crystal  symmetry  method  result
AuCo<sub>2</sub>Ti  P4/mmm, tetragonal  r2SCAN  average Bader volume of Ti 9.2 Å^3; average Bader volume of Co 12.3 Å^3; average Bader volume of Au 18.9 Å^3
K4P2S6  P21/c  r2SCAN+rVV10  average Bader volume of K 21.7 Å^3; average Bader volume of P 10.9 Å^3; average Bader volume of S 35.0 Å^3
C3H11AlOSi  C2/c  r2SCAN+rVV10  average Bader volume of Al 4.5 Å^3; average Bader volume of H 8.7 Å^3; average Bader volume of Si 4.0 Å^3; average Bader volume of C 14.4 Å^3; average Bader volume of O 16.2 Å^3
Mg2In3Sn3  Pmmm  r2SCAN  average Bader volume of Mg 8.5 Å^3; average Bader volume of In 27.5 Å^3; average Bader volume of Sn 33.5 Å^3
Al<sub>2</sub>Ba<sub>2</sub>Bi<sub>3</sub>  C2/m, monoclinic  r2SCAN+rVV10  average Bader volume of Ba 30.2 Å^3; average Bader volume of Al 18.6 Å^3; average Bader volume of Bi 49.0 Å^3
C<sub>19</sub>H<sub>18</sub>N<sub>2</sub>O  P-1, triclinic  r2SCAN+rVV10  average Bader volume of C 10.0 Å^3; average Bader volume of H 6.7 Å^3; average Bader volume of O 14.5 Å^3; average Bader volume of N 15.8 Å^3
triclinic CuWO4  P-1  r2SCAN  average Bader volume of Cu 9.2 Å^3; average Bader volume of W 9.0 Å^3; average Bader volume of O 12.1 Å^3
MgPd<sub>2</sub>Sc<sub>2</sub>  P4/mbm, tetragonal  r2SCAN  average Bader volume of Sc 11.7 Å^3; average Bader volume of Mg 9.7 Å^3; average Bader volume of Pd 31.3 Å^3